We ran HSE06 at r²SCAN's lattice on the complex formed by H at an interstitial site and a Ti-for-Si substitution in β-Si3N4 (Cs geometry, charge q = 0) and found that its length of the defect's H-N bond is 1.028 Å.